DFT results

HSE06 ΔSCF on r²SCAN+rVV10 geometries run on hydroxylated monoclinic HfO2(-111), with 2.3 terminal OH and 2.3 bridging OH per nm², O atom (bonded to S; accepting an H bond from O) of intact adsorbed SOCl2, coverage 0.76 per nm² (remark: its lab check passed, but had no case like this; partly dissociated, with a bond stretched by over 18%; at best metastable, as a reacted form is lower) finished: O 1s core-level binding energy (CLBE, from the surface's pre-adsorption vacuum level, aligned to one measured peak) = 536.77 eV, O 1s binding energy shift relative to the substrate peak = 1.57 eV
PBEsol ΔSCF on r²SCAN+rVV10 geometries run on α-cristobalite SiO2 (101) with silanol number α_OH = 4.9 nm⁻² (single silanols), surface O atom (bonded to H and Si, and to Fe of the adsorbate; level with the adsorbate-free surface's top heavy atom) beside the adsorbed product of the step O-Fe(C5H5)* + HCOOH → O-Fe(O2CH)* + CpH (earlier: FeCp2 binds at O-H and loses Cp as CpH), coverage 0.61 per nm² (remark: its lab check passed, but had no case like this; the product may have lower forms; less sure, as electrons probably drifted into a level that the hole pulls down) finished: O 1s core-level binding energy (CLBE, from the surface's pre-adsorption vacuum level, aligned to one measured peak) = 539.41 eV, O 1s binding energy shift relative to the substrate peak = 1.47 eV